Simulation summary

1. CaRhO3 (Cmcm): DFT (r2SCAN) formation energy -1.96 eV per atom
2. TiNbSi4 (Amm2): DFT-PBE (remark: doubtful: it includes the strain energy of another functional's geometry) formation energy -0.48 eV per atom
3. 2H-SiC (P6_3mc), started as wurtzite: MS2 (remark: doubtful: it includes the strain energy of another functional's geometry) formation energy -0.27 eV per atom [measured: SiC (phase not stated): formation enthalpy = -65.3 kJ/mol (298 K, marked uncertain)]
4. BiSbS3 (Cm): DFT (LDA) (remark: doubtful: it includes the strain energy of another functional's geometry) formation energy -0.36 eV per atom
5. Hg2AsF (P3m1): SevenNet-0 (machine-learned potential) formation energy -0.41 eV per atom
6. Pb2Si2CGe3 (Amm2): DFT-PBEsol formation energy 0.35 eV per atom
7. Y2Sc3AlN6 (Cm): WC (remark: doubtful: it includes the strain energy of another functional's geometry) formation energy -1.97 eV per atom
8. TiWCoAl5 (P4/mmm): SevenNet-l3i5 (machine-learned potential) formation energy -0.24 eV per atom